Simulation summary

formula & symmetry & theory & g(EF) [per eV per atom] \\
\hline
La4GeSb2Te & P2/m & r²SCAN+rVV10 & 0.14 \\
Al1 B2 Rh5 Y2 & P4/mbm, no. 127 & r2SCAN & 0.27 \\